Calculated properties

Within r2SCAN, the 11 O atoms (those within 4 Å of the defect) at an O vacancy (charge 0; the missing O was bonded to 2 Ga and 1 Zn; nearest metals Ga at 1.6 Å, Ga at 1.6 Å, Zn at 2.0 Å, Zn at 3.8 Å and In at 3.8 Å) in amorphous InGaZnO$_4$ (remark: not checked against measurements; a learned potential made the glass) is found to have a site-averaged initial-state O 1s CLBE shift relative to the same sites without the defect of 0.02 eV.